DFT results

Q: What does rev-vdW-DF2 give for an ordered monolayer of the carboxylic acid C12H25NO2 (R-COOH → RCOO* + H*, R = 11-aminoundecyl, H* on a surface anion) on bare AlN(10-10) surface (packing density 4.32 molecules/nm², 2 per supercell) (remark: this kind of calculation missed its lab check; such tilts were far too large)?
A: The mean θ_tilt (tail axis to surface normal) is 42 °.

Q: What does PBEsol ΔSCF on r²SCAN+rVV10 geometries give for a C atom (in C4H8O; bonded to 2 H and 2 C; one of 2 alike) of reacted butanal (turned into C4H10NO (with NH2 from the slab, on Si)) on (0001) surface of β-Si3N4 with NH2 and NH coverages of 6.0 and 6.0 nm⁻² (surface coverage 0.67 nm⁻²) (remark: not checked against measurements; other products may be lower)?
A: The core-level C 1s binding-energy shift (relative to C bonded to 2 H and 2 C in gaseous butanal, a mean over 2 such atoms) is -1.75 eV.

Task: estimate the r²SCAN result for an O vacancy with added F near the interface of SiO2 on relaxed Si0.5Ge0.5(001) (0.0 Å into the amorphous SiO2 from interface 1) (remark: one site in one model; its depth differs with its charge; not checked against measurements).
Answer: F binding energy, interstitial reference 8.8 Å into the Si0.5Ge0.5 (positive = bound), E_F at the Si0.5Ge0.5 midgap 1.01 eV and binding energy (bound if positive) versus interstitial F at a depth of 8.8 Å in Si0.5Ge0.5, Fermi energy at the CBM of Si0.5Ge0.5 1.00 eV

Task: estimate the RPBE on rescaled r²SCAN geometries result for an Ar interstitial in IrSi [Pnma, No. 62] (at 1 bar Ar, assuming no compound formation) (remark: not checked against measurements; the small cell strains the interstitial, raising its energy).
Answer: common logarithm of the equilibrium Ar-to-host atom ratio in solid solution at 100 °C -116.1, common logarithm of the equilibrium Ar-to-host atom ratio in solid solution at 400 °C -67.5 and common logarithm of the equilibrium Ar-to-host atom ratio in solid solution at 800 °C -44.9

Task: estimate the harmonic transition-state theory on rev-vdW-DF2 result for the reaction MoN(PF3)2* → MoN(PF3)* + PF3* on Mo/N-terminated β-Mo2N(001) (remark: this method missed its lab check on barriers; the barrier may be too low, as DFT didn't follow the whole path; an earlier saddle may be higher).
Answer: decadic logarithm of the forward rate coefficient in s⁻¹ at 200 °C 3.7, decadic logarithm of the forward rate coefficient in s⁻¹ at 300 °C 5.3 and decadic logarithm of the forward rate coefficient in s⁻¹ at 400 °C 6.4

Q: What does LAK ΔSCF on r²SCAN geometries give for an In atom (with a share of the trapped electrons; neighbours O at 2.13, 2.16, 2.16 and 2.58 Å; nearest metal Zn at 2.59 Å; 2.55 Å from the defect) at an O vacancy holding one H (charge -1; as H on metal; the missing O was bonded to 1 In, 1 Ga and 1 Zn; nearest metals Ga at 1.8 Å, Zn at 2.1 Å, In at 2.6 Å, Zn at 3.0 Å and Ga at 3.2 Å) in amorphous multicomponent oxide with In, Ga and Zn cations in a mole ratio of 1:2:1 (remark: not checked against measurements; a learned potential made the glass; it may ionize in a larger cell; metals trap two of the electrons, and in HSE06 such forms are almost never as stable as charge +1; without the cell's charged background, about 0.2 eV higher per unit of positive charge)?
A: The ΔBE(In 3d) relative to the In mean in the defect-free film is -0.82 eV.

Task: estimate the DD-PBE0 on HSE06 geometries result for La on Zr's site next to Nb on Zr's site in monoclinic ZrO2 [P21/c] (charge -1, spin 1/2, about C1 symmetry).
Answer: summed spin population Σρ(La) 0.00 electrons, summed spin population Σρ(Nb) 0.74 electrons, summed spin population Σρ(O) 0.20 electrons and summed spin population Σρ(Zr) 0.06 electrons

Q: What does LAK on r²SCAN geometries give for GaAlAs2 (P-4m2) with Cd on 6.25% of the Ga sites (6.8×10²⁰ cm⁻³) (ordered alloy, periodic array of neutral dopants, at the undoped r2SCAN lattice, no spin-orbit coupling) (remark: the same calculation in HSE06 missed its lab check)?
A: The absorption-edge blueshift is 0.189 eV, the hole effective mass from the plasma frequency is 0.537 m₀ and the ħω_p is 1.33 eV.